Calculated properties

PBEsol ΔSCF on r2SCAN+rVV10 geometries gives a Cl atom (in C2H6ClSi; bonded to Si) of reacted SiMe2Cl2 (split into C2H6ClSi (on O) and Cl (with no bond to the surface)) on amorphous Al2O3 with 7.2 OH groups/nm² (coverage 0.90 per nm²) (remark: not checked against measurements; one small patch, and a learned potential made the glass; the surface is metastable, as it has a lower form; other products may be lower) a core-level Cl 2p3/2 binding-energy shift (relative to Cl bonded to Si in gaseous SiMe2Cl2) of -0.93 eV.
r2SCAN ΔSCF on r2SCAN+rVV10 geometries gives a Cl atom (in Cl2Si; bonded to Si) of reacted SiHCl3 (split into Cl2Si (on Ir and O), H (on O) and Cl (on Ir)) on Ir(111), with a quarter layer of O in fcc hollows (2×2) (coverage 0.98 per nm²) (remark: not checked against measurements; other products may be lower) a core-level Cl 2p3/2 binding-energy shift (relative to Cl bonded to Si in gaseous SiHCl3, after adding the adsorbate-free surface's work function) of -1.97 eV, an initial-state part of the Cl 2p3/2 shift (relative to Cl bonded to Si in gaseous SiHCl3, after adding the adsorbate-free surface's work function) of 0.15 eV and a final-state (screening) part of the Cl 2p3/2 shift (relative to Cl bonded to Si in gaseous SiHCl3, after adding the adsorbate-free surface's work function) of -2.12 eV.
PBEsol ΔSCF on r2SCAN+rVV10 geometries gives a Cl atom (bonded to 3 Ru of the surface) of reacted SiMe2Cl2 (split into C2H6ClSi (on Ru) and Cl (on Ru)) on uncovered (0001) face of ruthenium (coverage 0.99 per nm²) (remark: not checked against measurements; other products may be lower) a core-level Cl 2p3/2 binding-energy shift (relative to Cl bonded to Si in gaseous SiMe2Cl2, after adding the adsorbate-free surface's work function) of -1.62 eV.
r2SCAN ΔSCF on r2SCAN+rVV10 geometries predicts that a Cl atom (in ClF, which has no bond to the surface; bonded to F) of reacted ClF3 (split into ClF (with no bond to the surface) and 2 × F (on Hf)) on amorphous HfO2 with 6.7 OH groups/nm² (coverage 0.84 per nm²) (remark: not checked against measurements; one small patch, and a learned potential made the glass; other products may be lower; less sure, as electrons probably drifted into a level that the hole pulls down) has a core-level Cl 2p3/2 binding-energy shift (relative to Cl bonded to 3 F in gaseous ClF3) of -7.55 eV and a final-state (screening) part of the Cl 2p3/2 shift (relative to Cl bonded to 3 F in gaseous ClF3) of -1.87 eV.
PBEsol ΔSCF on r2SCAN+rVV10 geometries gives a Cl atom (in Cl4H2NSi2; bonded to Si; Cl-Si 2.05 Å) of the adsorbed product of the step O-Si(SiCl3)Cl2* + NH3 → O-Si(SiCl3)Cl(NH2)* + HCl (earlier: Si2Cl6 binds at O-H and loses Cl as HCl; SiCl3 = trichlorosilyl) on α-cristobalite SiO2(101) slab with single (Q3) silanols at a coverage of 4.9 nm⁻² (coverage 0.61 per nm²) (remark: not checked against measurements; the product may have lower forms) a core-level Cl 2p3/2 binding-energy shift (relative to Cl bonded to Si in gaseous Si2Cl6) of -0.75 eV.
PBEsol ΔSCF on r2SCAN+rVV10 geometries gives a Cl atom (in ClH2Si; bonded to Si, and to Ni of the surface) of reacted SiH2Cl2 (split into ClH2Si (on Ni and Si) and Cl (on Si)) on clean NiSi(010) slab (Miller indices referred to the Pnma cell with b shortest) (coverage 0.89 per nm²) (remark: not checked against measurements; the thin slab distorts; the surface is metastable, as it has a lower form; other products may be lower) a core-level Cl 2p3/2 binding-energy shift (relative to Cl bonded to Si in gaseous SiH2Cl2, after adding the adsorbate-free surface's work function) of -2.28 eV.
PBEsol ΔSCF on r2SCAN+rVV10 geometries predicts that a Cl atom (in Cl4Ta; bonded to Ta, and to Si of the surface) of reacted TaCl5 (split into Cl4Ta (on Si) and Cl (on Si)) on clean Si(100)-p(2×2) surface with asymmetric dimers (coverage 0.85 per nm²) (remark: not checked against measurements; other products may be lower) has a core-level Cl 2p3/2 binding-energy shift (relative to Cl bonded to Ta in gaseous TaCl5, the mean over its unlike such atoms) of -1.42 eV.
PBEsol ΔSCF on r2SCAN+rVV10 geometries predicts that a Cl atom (bonded to Si and Co of the surface) of reacted SiMe2Cl2 (split into C2H6ClSi (on Co) and Cl (on Co and Si)) on clean Si-Co-Si trilayer-terminated CoSi2(111) (coverage 0.91 per nm²) (remark: not checked against measurements; other products may be lower) has a core-level Cl 2p3/2 binding-energy shift (relative to Cl bonded to Si in gaseous SiMe2Cl2, after adding the adsorbate-free surface's work function) of -1.71 eV.
PBEsol ΔSCF on r2SCAN+rVV10 geometries gives a Cl atom (bonded to Si, and to Mo of the surface) of intact adsorbed SiMe3Cl on O-covered Mo(110) (0.50 ML, threefold sites, 2×1) (coverage 0.89 per nm²) (remark: not checked against measurements; at best metastable, as a reacted form is lower) a core-level Cl 2p3/2 binding-energy shift (relative to Cl bonded to Si in gaseous SiMe3Cl, after adding the adsorbate-free surface's work function) of -0.50 eV.
PBEsol ΔSCF on r2SCAN+rVV10 geometries gives a Cl atom (bonded to Hf; one of 2 alike) of intact adsorbed HfCl4 on hydroxylated (-111) surface of monoclinic ZrO2 with 4.5 bridging OH groups per nm² (coverage 0.75 per nm²) (remark: not checked against measurements; a bond of the surface opens) a core-level Cl 2p3/2 binding-energy shift (relative to Cl bonded to Hf in gaseous HfCl4) of -3.05 eV.
HSE06 ΔSCF on r2SCAN+rVV10 geometries gives a Cl atom (bonded to Ta, and to Zn of the surface) of intact adsorbed TaCl5 on amorphous InGaZnO4 with 6.9 OH groups/nm² (coverage 0.86 per nm²) (remark: not checked against measurements; one small patch, and a learned potential made the glass; the surface is metastable, as it has a lower form; at best metastable, as a reacted form is lower; a bond of the surface opens) a core-level Cl 2p3/2 binding-energy shift (relative to Cl bonded to Ta in gaseous TaCl5, 2.32 Å from its heavy neighbour) of -1.83 eV.
PBEsol ΔSCF on r2SCAN+rVV10 geometries gives a Cl atom (in Cl3MoO; bonded to Mo, and to Al of the surface; Cl-Mo 2.52 Å, Cl-surface Al 2.44 Å) of reacted MoOCl4 (split into Cl3MoO (on Al and Ni) and Cl (on Al and Ni)) on bare NiAl(110) (coverage 1.08 per nm²) (remark: not checked against measurements; other products may be lower) a core-level Cl 2p3/2 binding-energy shift (relative to Cl bonded to Mo in gaseous MoOCl4, after adding the adsorbate-free surface's work function) of -2.40 eV.
RPBE ΔSCF on r2SCAN+rVV10 geometries predicts that a Cl atom (in ClSi; bonded to Si) of reacted Si2Cl6 (split into Cl3Si2 (on Co) and 3 × Cl (on Co)) on bare Co(0001) (coverage 1.19 per nm²) (remark: not checked against measurements; other products may be lower) has a core-level Cl 2p3/2 binding-energy shift (relative to Cl bonded to Si in gaseous Si2Cl6, after adding the adsorbate-free surface's work function) of -2.39 eV.
r2SCAN ΔSCF on r2SCAN+rVV10 geometries predicts that a Cl atom (no bond to the surface; accepting 5 H bonds from N) of reacted HCl (split into Cl (with no bond to the surface) and H (on N)) on β-Si3N4(0001) with 6.0 NH2 and 6.0 NH per nm² (coverage 0.67 per nm²) (remark: not checked against measurements; other products may be lower) has a core-level Cl 2p3/2 binding-energy shift (relative to Cl bonded to H in gaseous HCl) of -6.04 eV, an initial-state part of the Cl 2p3/2 shift (relative to Cl bonded to H in gaseous HCl) of -3.55 eV and a final-state (screening) part of the Cl 2p3/2 shift (relative to Cl bonded to H in gaseous HCl) of -2.49 eV.
r2SCAN ΔSCF on r2SCAN+rVV10 geometries predicts that a Cl atom (bonded to Al and 2 Ru of the surface) of reacted ClF3 (split into Cl (on Al and Ru), F (on Al and Ru) and 2 × F (on Al)) on bare RuAl(110) (coverage 1.00 per nm²) (remark: not checked against measurements; other products may be lower) has a core-level Cl 2p3/2 binding-energy shift (relative to Cl bonded to 3 F in gaseous ClF3, after adding the adsorbate-free surface's work function) of -9.25 eV, an initial-state part of the Cl 2p3/2 shift (relative to Cl bonded to 3 F in gaseous ClF3, after adding the adsorbate-free surface's work function) of -5.38 eV and a final-state (screening) part of the Cl 2p3/2 shift (relative to Cl bonded to 3 F in gaseous ClF3, after adding the adsorbate-free surface's work function) of -3.87 eV.
HSE06 ΔSCF on r2SCAN+rVV10 geometries gives a Cl atom (in AlCl2; bonded to Al, and to Al of the surface) of reacted AlCl3 (split into AlCl2 (on Al and N) and Cl (on Al)) on pristine AlN(10-10) (coverage 1.08 per nm²) (remark: not checked against measurements; other products may be lower) a core-level Cl 2p3/2 binding-energy shift (relative to Cl bonded to Al in gaseous AlCl3) of -1.34 eV.
HSE06 ΔSCF on r2SCAN+rVV10 geometries predicts that a Cl atom (bonded to Zr, and to Mg of the surface; one of 4 alike) of intact adsorbed ZrCl4 on bare MgO(100) (coverage 0.71 per nm²) (remark: not checked against measurements; a bond of the surface opens) has a core-level Cl 2p3/2 binding-energy shift (relative to Cl bonded to Zr in gaseous ZrCl4) of -2.61 eV.
HSE06 ΔSCF on r2SCAN+rVV10 geometries predicts that a Cl atom (in Cl3Hf; bonded to Hf; Cl-Hf 2.29 Å) of the adsorbed product of the step HfCl4 → HfCl3* + Cl* on bare Ge(100), with buckled dimers (p(2×2)) (coverage 0.78 per nm²) (remark: not checked against measurements; the product may have lower forms; less sure, as electrons probably drifted into a level that the hole pulls down) has a core-level Cl 2p3/2 binding-energy shift (relative to Cl bonded to Hf in gaseous HfCl4) of -2.18 eV.